DFT results

TaScO4 (Pnc2) / r2SCAN meta-GGA / electron mass parallel to the c-axis 0.85 m_e / electron effective mass along the b axis 2.5 m_e / electron m* (∥ a) 3.4 m_e
C7H7NO5U (P-1) / r2SCAN+rVV10 / effective mass m_n* for electrons 2° away from the a axis 49 m_e
Al2SrO4 (P6122) / r2SCAN meta-GGA / effective mass of conduction electrons within the a–b plane 0.45 m_e / electron mass parallel to the c-axis 0.44 m_e
ZnVO(AsO4) (Pnma) / r2SCAN meta-GGA / electron effective mass along the b axis 5.8 m_e
ZnRhKH6 (P312) / r2SCAN meta-GGA / effective mass of conduction electrons within the a–b plane 0.73 m_e / electron mass parallel to the c-axis 1.2 m_e
MnBiSe2Br (Pnma) / r2SCAN+rVV10 / electron effective mass along the b axis 0.19 m_e / electron m* (∥ a) 0.71 m_e / electron mass parallel to the c-axis 1.3 m_e
MnYTeO6 (C2/c) / r2SCAN+U / electron effective mass along the b axis 7.5 m_e / conduction-band effective mass at 18° from [101] 25 m_e
FeY7Br12 (P-1) / r2SCAN+rVV10 / electron mass 5° off the ab-plane normal 4.1 m_e / conduction-band effective mass at 5° to the b direction 6.1 m_e / m_n* at 7° to the bc-plane normal 9.1 m_e
BaCrWO6 (C2) / r2SCAN+U / m_n* at 16° to the bc-plane normal 3.6 m_e / electron effective mass along the b axis 12 m_e / electron effective mass along a direction 16° from [001] 18 m_e
ZrMgNa2Te4 (P2/m) / r2SCAN+rVV10 / electron effective mass along the b axis 0.17 m_e / conduction-band effective mass at 2° from [101] 0.83 m_e / conduction-band effective mass along the [10−1] axis 7.5 m_e
NiMgF5 (C2/c) / r2SCAN+U / electron effective mass along the b axis 1.8 m_e / effective mass m_n* for electrons 3° away from the a axis 4.1 m_e / electron mass 3° off the ab-plane normal 25 m_e
Gd10S19 (P42/n) / r2SCAN meta-GGA / effective mass of conduction electrons within the a–b plane 0.37 m_e / electron mass parallel to the c-axis 0.75 m_e
ZrPb2F8 (Pnma) / r2SCAN meta-GGA / electron effective mass along the b axis 2.2 m_e / electron m* (∥ a) 5.7 m_e / electron mass parallel to the c-axis 7.5 m_e
ScLiOSe (I-4m2) / r2SCAN meta-GGA / effective mass of conduction electrons within the a–b plane 0.75 m_e
CrGeSbO6 (P42nm) / r2SCAN+U / effective mass of conduction electrons within the a–b plane 0.38 m_e / electron mass parallel to the c-axis 0.37 m_e
MnMgP2O7 (P-1) / r2SCAN+U / conduction-band effective mass at 21° from [11−1] 0.50 m_e / conduction-band effective mass at 15° from [011] 0.52 m_e / conduction-band effective mass at 10° from [1−11] 0.56 m_e
CrLiRbO4 (P31c) / r2SCAN meta-GGA / effective mass of conduction electrons within the a–b plane 48 m_e / electron mass parallel to the c-axis 4.5 m_e
V4S9Br4 (P4/nmm) / r2SCAN+rVV10 / effective mass of conduction electrons within the a–b plane 3.7 m_e
BiZnSr2As (P21/m) / r2SCAN+rVV10 / electron effective mass along the b axis 0.32 m_e / m_n* at 6° to the bc-plane normal 0.47 m_e / electron effective mass along a direction 6° from [001] 0.95 m_e
Li3CrH7 (Cm) / r2SCAN meta-GGA / electron effective mass along a direction 3° from [001] 1.0 m_e / m_n* at 3° to the bc-plane normal 5.2 m_e / electron effective mass along the b axis 12 m_e
TiRb2Br4F2 (I4/mmm) / r2SCAN+rVV10 / effective mass of conduction electrons within the a–b plane 1.9 m_e / electron mass parallel to the c-axis 34 m_e
titanite-type CaSi2O5 (C2/c) / r2SCAN meta-GGA / conduction-band effective mass at 8° from [10−1] 0.42 m_e / electron effective mass perpendicular to that direction 0.51 m_e
NaBrO2·3H2O (P-1) / r2SCAN+rVV10 / effective mass m_n* for electrons 5° away from the a axis 0.56 m_e / conduction-band effective mass at 15° to the b direction 6.4 m_e
CsFe3(SeO3)2F6 (P-3m1) / r2SCAN+U / effective mass of conduction electrons within the a–b plane 42 m_e